Calculated properties

* Co8Fe4GeSi3 [P4/mmm, no. 123]: MS-PBEl (remark: doubtful: it includes the strain energy of another functional's geometry) mixing energy relative to Co2FeSi and Co2FeGe in the Pm-3m structure 2.197 meV atom⁻¹